Computed values

Q: What does r2SCAN give for Sr6TiO8 (Fm-3m)?
A: The bulk modulus K is 98 GPa.